DFT results

compound, symmetry, system, method, remark, static dielectric constant
Mg2Sr3BaSb2As2, No. 8, -, DFT-r2SCAN, doubtful, 14.6
CdZn2SSe2, Cm, "+3% uniaxial strain along [100], other dimensions held", DFT-PBEsol, doubtful, 10.9